Computed values

SrLaCoO4 [I4mm] by r2SCAN+U => electric field gradient V_zz at Sr -2.14 ×10²¹ V/m², (V_xx − V_yy)/V_zz at the Sr site 0.00, absolute value of the nuclear quadrupole coupling constant of strontium 15.8 MHz, highest Sr NQR frequency 2.64 MHz, electric field gradient V_zz at La -8.44 ×10²¹ V/m², (V_xx − V_yy)/V_zz at the La site 0.00
VNiPt₆ [P4/mmm] by r2SCAN meta-GGA => ħω_p 4.04 eV, Fermi velocity v_F (rms) 3.01 ×10⁵ m/s, ρ_0 × λ 9.95 ×10⁻¹⁶ Ω m², ω_p,min 3.36 eV, ω_p,max 4.35 eV, product of bulk resistivity and mean free path (ρ_0λ) along the optimal axis 8.58 ×10⁻¹⁶ Ω m²
Y₂IrGa₈ [P4/mmm] by r2SCAN meta-GGA => average Bader charge of Y 1.50 e, average Bader charge of Ir -1.48 e, average Bader charge of Ga -0.19 e
silver plumbite [C2/c] by r2SCAN meta-GGA => average Bader charge of Ag 0.48 e, average Bader charge of Pb 1.28 e, average Bader charge of O -1.11 e
Ni₂CuZn [Cm] by r2SCAN meta-GGA => Ni 3d electron count per atom (filled states) 9.0, occupied Ni 3d band center relative to the Fermi level -1.62 eV, Cu 3d electron count per atom (filled states) 9.8, occupied Cu 3d band center relative to the Fermi level -3.11 eV, Zn 3d electron count per atom (filled states) 10, occupied Zn 3d band center relative to the Fermi level -7.52 eV
ordered Mg₂In₂.₅Al₀.₅ [P4/m] by r2SCAN meta-GGA => width of the hyperbolic region 0.00 eV, mean interband ε″ (800–2500 nm) 61
Ba₂MgGa₄Ge₃ [P4̄m2] by r2SCAN meta-GGA => average Bader charge of Ba 1.22 e, average Bader charge of Mg 1.37 e, average Bader charge of Ga -0.44 e, average Bader charge of Ge -0.69 e
Sr₂CeTcO₆ [P2₁/c] by r2SCAN meta-GGA => formation energy per atom -2.92 eV atom⁻¹